Simulation summary

Ta7BiGa4C4 in P-3m1, dopants on mutually distant sites
functional: PBEsol
minimum Bi–Bi separation: 5.345 Å

Nb9Bi2S16 in Cm, middle dopant pair
functional: r2SCAN+D3(BJ)
minimum Bi–Bi separation: 4.570 Å

Cd7BiSe8 in P-4m2, dopants on mutually distant sites
functional: r2SCAN
minimum Bi–Bi separation: 6.229 Å